DFT results

compound	space group	system	method	vacuum work function [eV]	experiment
HfFeGaH	P4/nmm	(103) surface	DFT (PBEsol)	4.26	-
Mn$_{2}$WSi (2 1 1)	Fm-3m	non-spin-polarized	DFT (r2SCAN)	4.29	-
VCrGaN	Pnma	(102) surface	DFT (r2SCAN)	4.30	-
Zr$_{2}$Nb$_{3}$Fe$_{7}$ (01-12)	P-3m1	-	DFT (PBEsol)	3.85	-
Ti5TaC5	C2/m	(101) surface	DFT (r2SCAN)	3.90	-
CoB	R-3m	(0001) surface, no spin	DFT (r2SCAN)	5.12	-
NaIn3	Pnma	(100) surface	DFT (r2SCAN)	3.25	-
Co$_{2}$NiAs (0 1 0)	Cmcm	-	DFT (r2SCAN)	4.61	-
Cr$_{2}$Zn (11-20)	P-3m1	-	DFT (r2SCAN)	4.52	-
YFe$_{3}$Si$_{2}$ (20-21)	P6/mmm	-	DFT (r2SCAN)	3.75	-
Hf$_{2}$Ti$_{2}$C$_{3}$ (1 0 1)	C2/m	-	DFT (r2SCAN)	3.49	-
vanadium mononitride (10-10)	P6$_{3}$/mmc	-	DFT (r2SCAN)	4.21	VN (Fm-3m): work function = 2.75 eV (thermionic emission)
HfAsTe (0 1 1)	Immm	-	r²SCAN+rVV10	5.05	-
WNi$_{2}$B$_{2}$ (2 0 -3)	C2/m	non-spin-polarized	DFT (PBEsol)	5.15	-
Ba$_{2}$Fe$_{3}$RuGe$_{4}$ (1 0 0)	C2	-	DFT (r2SCAN)	3.44	-
MnFe$_{8}$ (2 1 1)	I4/mmm	-	DFT (r2SCAN)	4.28	-
CrRhPt$_{2}$ (1 1 1)	P4/mmm	-	DFT (r2SCAN)	5.03	-
VMn (2 1 1)	Pm-3m	-	DFT (r2SCAN)	3.92	-
Mn3Co2	R-3m	(01-18) surface	DFT (r2SCAN)	4.21	-
UOs$_{3}$B (3 1 0)	Pm-3m	-	DFT (PBEsol)	4.48	-
NiAlSb (1 0 0)	F-43m	non-spin-polarized	DFT (r2SCAN)	4.31	-
TiRhBi$_{3}$ (0 1 0)	Cmmm	-	r²SCAN+rVV10	4.14	-
Mn$_{3}$Ge (2 1 0)	Pm-3n	-	DFT (r2SCAN)	4.22	-
La2RuN3	Immm	(001) surface	DFT (r2SCAN)	2.48	-
Ni3Pd4	I4/mmm	(107) surface	DFT (r2SCAN)	4.75	-
YPtIn (1 1 0)	Pnma	-	DFT (r2SCAN)	3.74	-
CoNiB (1 1 1)	P4/mbm	-	DFT (r2SCAN)	4.75	-
diruthenium phosphide (2 1 0)	Fm-3m	-	DFT (r2SCAN)	4.86	-
ordered ZrSb$_{0.5}$P$_{0.5}$ (10-10)	P6$_{3}$/mmc	-	DFT (r2SCAN)	4.21	-
CaCuN (1 0 1)	P4$_{2}$/mmc	-	DFT (r2SCAN)	2.41	-
cobalt ditelluride (0 1 0)	Pbca	-	r²SCAN+rVV10	4.66	-
TaMnAl	Imma	(013) surface	DFT (r2SCAN)	4.19	-